Calculated properties

With MACE-MPA-0 (machine-learned potential), we obtain for Sc substituting for Ti in TiRhCu2 [I4/mmm, no. 139] (1 in 9) a substitution energy E_sub of -0.35 eV. With DFT (r2SCAN), we obtain for Hf substituting for Ta in TaRhCo4 [F-43m, no. 216] (1 in 4) a substitution energy E_sub of -0.61 eV. With SOGGA11, we obtain for Ba substituting for Cs in CsMg2Zn2As3 [P-4m2, no. 115] (1 in 4) a substitution energy E_sub of -0.75 eV. With r2SCAN+rVV10, we obtain for W substituting for vanadium in Ti3VC2P2 [P3m1, no. 156] (1 in 4) a substitution energy E_sub of 0.62 eV.